DFT results

CdNiF4, slab cut parallel to the (010) plane, thickness ≈ 10 Å, indexed as {110} in the underlying tetragonal cell, Cl substituted for the outermost F | DFT (PBEsol) | ⟨d_NN⟩ 2.079 Å | thickness t measured between outermost atomic centres 10.35 Å | nearest-neighbor distance between a substituted site and the rest of the film 2.248 Å
BaSn3 (space group P63/mmc), (0001) face, film thickness 5.4 Å | r2SCAN meta-GGA | ⟨d_NN⟩ 3.192 Å | slab thickness d between the centres of the outermost atoms 2.928 Å | shortest nearest-neighbor distance 3.048 Å
ordered Hf0.25Zr0.75S2 (space group P2/m), 2D sheet, 1 monolayer | r2SCAN+D3(BJ) | ⟨d_NN⟩ 2.556 Å | thickness t measured between outermost atomic centres 2.893 Å | unit cell dimension a 3.674 Å | b 12.70 Å
TaVCrC2 (space group R3m), (11-20) face, film thickness 4.5 Å | DFT (PBEsol) | ⟨d_NN⟩ 1.960 Å | slab thickness d between the centres of the outermost atoms 3.062 Å | shortest nearest-neighbor distance 1.843 Å
PtAu4Cu5 (space group P4/mmm), (101) face, film thickness 11.0 Å | r2SCAN meta-GGA | ⟨d_NN⟩ 2.581 Å | slab thickness d between the centres of the outermost atoms 10.58 Å | shortest nearest-neighbor distance 2.425 Å
Sc5In2Al (space group I4/mmm), (100) face, film thickness 4.5 Å | r2SCAN meta-GGA | ⟨d_NN⟩ 2.954 Å | slab thickness d between the centres of the outermost atoms 3.060 Å | shortest nearest-neighbor distance 2.754 Å
TiCuB (space group Cmcm), (001) face, film thickness 6.0 Å | r2SCAN meta-GGA | ⟨d_NN⟩ 2.066 Å | slab thickness d between the centres of the outermost atoms 4.564 Å | shortest nearest-neighbor distance 1.722 Å
Hf3ZrS2Se6 (space group Pm), 2D sheet, 2-layer | HSE06+D3 | ⟨d_NN⟩ 2.608 Å | thickness t measured between outermost atomic centres 9.491 Å | mean interlayer distance 6.286 Å
TaV4Ga3 (space group Immm), (010) face, film thickness 10.3 Å | r2SCAN meta-GGA | ⟨d_NN⟩ 2.598 Å | slab thickness d between the centres of the outermost atoms 8.300 Å | shortest nearest-neighbor distance 2.497 Å
Cu2Bi2O2SSe (space group P4mm), 2D sheet, 3-layer | r2SCAN+D3(BJ) | ⟨d_NN⟩ 2.328 Å | thickness t measured between outermost atomic centres 24.69 Å | mean interlayer distance 8.833 Å
HfTi3C2N2 (space group R3m), (11-20) face, film thickness 6.1 Å | r2SCAN meta-GGA | ⟨d_NN⟩ 2.018 Å | slab thickness d between the centres of the outermost atoms 4.738 Å | shortest nearest-neighbor distance 1.949 Å
Ba2Pt2In (space group C2/c), (010) face, film thickness 6.2 Å | r2SCAN meta-GGA | ⟨d_NN⟩ 2.804 Å | slab thickness d between the centres of the outermost atoms 5.035 Å | shortest nearest-neighbor distance 2.596 Å
Rb2AuCuTe2 (space group C2/m), (100) face, film thickness 8.0 Å | HSE06 hybrid DFT | ⟨d_NN⟩ 2.916 Å | slab thickness d between the centres of the outermost atoms 4.388 Å | shortest nearest-neighbor distance 2.479 Å
MgCuInTe3 (space group Cm), (010) surface, 8.9 Å film | HSE06 hybrid DFT | ⟨d_NN⟩ 2.653 Å | slab thickness d between the centres of the outermost atoms 7.294 Å | shortest nearest-neighbor distance 2.555 Å
tetragonal Zr2Cu, (110) face, film thickness 9.0 Å | r2SCAN meta-GGA | ⟨d_NN⟩ 2.746 Å | slab thickness d between the centres of the outermost atoms 6.675 Å | shortest nearest-neighbor distance 2.732 Å
ScAl2Si (space group I-4m2), (100) face, film thickness 7.7 Å | r2SCAN meta-GGA | ⟨d_NN⟩ 2.674 Å | slab thickness d between the centres of the outermost atoms 6.232 Å | shortest nearest-neighbor distance 2.535 Å
PdPbF6 (space group R-3m), (11-20) surface, 11.0 Å film | HSE06 hybrid DFT | ⟨d_NN⟩ 1.995 Å | slab thickness d between the centres of the outermost atoms 9.994 Å | shortest nearest-neighbor distance 1.881 Å
CeNiZn (space group P-62m), (10-10) face, film thickness 11.9 Å | DFT (PBEsol) | ⟨d_NN⟩ 2.603 Å | slab thickness d between the centres of the outermost atoms 10.61 Å | shortest nearest-neighbor distance 2.477 Å
BiSb3Se4Te2 (space group Cm), sheet, 2 layers | HSE06+D3 | ⟨d_NN⟩ 2.789 Å | thickness t measured between outermost atomic centres 17.35 Å | mean interlayer distance 10.10 Å
Co4Pd (space group P-3m1), (10-11) face, film thickness 8.8 Å | DFT (PBEsol) | ⟨d_NN⟩ 2.403 Å | slab thickness d between the centres of the outermost atoms 7.955 Å | shortest nearest-neighbor distance 2.307 Å
MoCo8 (space group I4/mmm), (100) face, film thickness 14.9 Å | DFT (PBEsol) | ⟨d_NN⟩ 2.402 Å | slab thickness d between the centres of the outermost atoms 13.49 Å | shortest nearest-neighbor distance 2.313 Å
ScZrPtPd, slab cut parallel to the (110) plane, ~9 Å thick, outermost Pd replaced by Cu | DFT (PBEsol) | ⟨d_NN⟩ 2.663 Å | thickness t measured between outermost atomic centres 7.368 Å | nearest-neighbor distance between a substituted site and the rest of the film 2.667 Å
Sc3AuAl2 (space group P4/mmm), (110) face, film thickness 7.2 Å | r2SCAN meta-GGA | ⟨d_NN⟩ 2.864 Å | slab thickness d between the centres of the outermost atoms 5.087 Å | shortest nearest-neighbor distance 2.754 Å
ordered Mg0.5Hg0.5Te (space group I-42d), (110) face, film thickness 13.7 Å | HSE06 hybrid DFT | ⟨d_NN⟩ 2.773 Å | slab thickness d between the centres of the outermost atoms 11.99 Å | shortest nearest-neighbor distance 2.735 Å
PtV2Se6 (space group C2/m), 2D sheet, 2-layer | r2SCAN+D3(BJ) | ⟨d_NN⟩ 2.474 Å | thickness t measured between outermost atomic centres 9.147 Å | mean interlayer distance 5.859 Å
HfZrSnSe6 (space group R3), sheet, 1 layer | HSE06+D3 | ⟨d_NN⟩ 2.679 Å | thickness t measured between outermost atomic centres 3.138 Å | unit cell dimension a 6.561 Å
Cr3N2 (space group R-3c), (0001) surface, 9.4 Å film | r2SCAN meta-GGA | ⟨d_NN⟩ 1.865 Å | slab thickness d between the centres of the outermost atoms 8.962 Å | shortest nearest-neighbor distance 1.801 Å
Sr2Ag (space group C2/m), (001) face, film thickness 22.5 Å | DFT (PBEsol) | ⟨d_NN⟩ 3.106 Å | slab thickness d between the centres of the outermost atoms 21.22 Å | shortest nearest-neighbor distance 2.832 Å
Mn2FeGa, slab cut parallel to the (110) plane, ~8 Å thick, outermost Ga replaced by Al | DFT (PBEsol) (remark: doubtful) | ⟨d_NN⟩ 2.383 Å | thickness t measured between outermost atomic centres 6.345 Å | nearest-neighbor distance between a substituted site and the rest of the film 2.456 Å
BaMgAu (space group P4/nmm), (101) face, film thickness 7.9 Å | r2SCAN meta-GGA | ⟨d_NN⟩ 2.901 Å | slab thickness d between the centres of the outermost atoms 6.945 Å | shortest nearest-neighbor distance 2.631 Å
Zn2InAl2, (100) film, about 10 Å thick (on the ordered crystal's own axes), with Mg for the outermost In | DFT (PBEsol) | ⟨d_NN⟩ 2.595 Å | thickness t measured between outermost atomic centres 8.081 Å | nearest-neighbor distance between a substituted site and the rest of the film 2.817 Å
Na3LiWO5 (space group P-1), (100) face, film thickness 10.4 Å | HSE06 hybrid DFT | ⟨d_NN⟩ 1.984 Å | slab thickness d between the centres of the outermost atoms 10.39 Å | shortest nearest-neighbor distance 1.801 Å